First-principles data

the second TS of F⁻-induced Si–O bond scission in aqueous SiF3-OSi(OH)2F (a molecular model of SiO2) (3 further explicit waters, etchant at 1 mol/L, associative path; at this point: Si-O forms) was studied in ωB97M-V/SMD//B3LYP-D4, where its WBI of the Si–O bond to the leaving group equals 0.65, its IAO net charge q(Si) of the central atom equals 2.04 e, its leaving O atom charge (IAO) equals -1.03 e and its Wiberg bond index of the forming Si–O bond equals 0.06.